Calculated properties

Calculations on Sn$_2$O(SeO$_3$) [#12] with r2SCAN+rVV10 yield a computed least direct gap of 2.21 eV. Calculations on Be$_4$As$_2$Te [#137] with HSE06 hybrid DFT yield a computed least direct gap of 1.23 eV. Calculations on CuMnGaO$_3$ [#156] with r2SCAN+U yield a computed least direct gap of 0.83 eV. With r2SCAN+U+rVV10, we obtain for MgGeTeO$_6$ [#102] a computed least direct gap of 2.01 eV.